- barium lead zirconium oxide (Ba2PbZr3O9) [C2, No. 5]: HSE06 hybrid DFT formation energy -3.18 eV/atom
- Y6CuBi2 [P31m]: r2SCAN meta-GGA (remark: doubtful: two programs disagree under PBEsol) electronic DOS in a window of about ±0.4 eV centered on the Fermi energy 0.689 states/eV per atom
- Sc3MnNi2 intermetallic [P4/mmm, No. 123], (110) slab, 6.6 Å film: r2SCAN meta-GGA electron work function 3.56 eV
- Ag7Al [I4/mmm], (100) surface, 4.0 Å film: HSEsol electron work function 4.41 eV